compound	space group	theory	calculated Eg [eV]
Ti4CP2N	P-3m1	DFT-r2SCAN	0.00